Computed values

YAg2Ga2 in I4/mmm by DFT-PBEsol → average volume per atom 19.4 Å³/atom